Simulation summary

TiN(111), with a full layer of O in the places of the next N, and H on one O in three, surface Ti atom (bonded to 3 O and 3 N; 1.1 Å below the surface's top heavy atom; one of 12 alike); r2SCAN+rVV10 (remark: an idealized termination); minimum Ti–O bond length 1.97 Å; maximum bond distance r_max(Ti–O) 2.13 Å; minimum Ti–N bond length 2.03 Å; maximum bond distance r_max(Ti–N) 2.12 Å
sapphire (aluminum oxide), Mo-for-Al substitution; r2SCAN meta-GGA; minimum Mo–O interatomic distance in charge state -3 2.17 Å; Δr(Mo) from the lattice site, q = -3 0.06 Å
pristine Ru(0001), reaction Hf(NMe2)4 → C8H23HfN4* + H* (by C-H scission; Hf(NMe2)4 = tetrakis(dimethylamido)hafnium) at a full inhibitor layer of CF3COOH (bound by CF3COOH → C2O2F3* + ½ H2; 6.3 per nm²), less one molecule per cell,, 1.57 nm² cell, gas at 10 Pa; transition-state theory on r2SCAN+rVV10 (remark: not checked against measurements; the adsorbed precursor is ionized, so this holds only at about one per cell; with estimated vibrations); Arrhenius Ea of the reaction from the adsorbed state at 250 °C 0.66 eV; base-10 logarithm of the Arrhenius A factor for reaction from the adsorbed precursor state in s⁻¹ at 250 °C 8.6; log10(k/s⁻¹) from the adsorbed state at 250 °C 2.3
HfO₂:Ce (Pca2₁, Ce on 6.25% of cation sites), (111) film at -1% biaxial strain, one quasi-random Hf30Ce2O64 cell, uniform polarization reversal through the tetragonal structure; r2SCAN+rVV10; mean anion displacement relative to the cations 0.574 Å; effective charge per anion over the polarization reversal path -1.94 e